Simulation summary

## SiO<sub>2</sub> in P2<sub>1</sub>3, cubic, +2.4% uniaxial strain along [110], other dimensions held
BKS (force field) results
energy relative to the unstrained cell: -1.262 meV/atom
uniaxial stress, positive in tension: 1.078 GPa